{"formula": "amorphous InGaZnO4", "case": "O atom (bonded to 1 In, 1 Ga and 2 Zn; 3.00 Å from the defect) at an O vacancy holding one H (charge -1; as H on metal; the missing O was bonded to 2 Ga and 1 Zn; nearest metals Ga at 1.9 Å, Zn at 2.5 Å, Ga at 2.9 Å, Ga at 3.1 Å and In at 3.6 Å)", "xc": "r²SCAN", "remark": "not checked against measurements; a learned potential made the glass; metals trap two of the electrons, and in HSE06 such forms are almost never as stable as charge +1; includes a lasting rearrangement of the glass; without the cell's charged background, about 0.2 eV higher per unit of positive charge; with the core hole its sign may differ", "initial-state chemical shift of the O 1s binding energy from its mean in the defect-free film [eV]": -0.15, "initial-state ΔBE(O 1s) vs. the same atom without the defect [eV]": 0.04}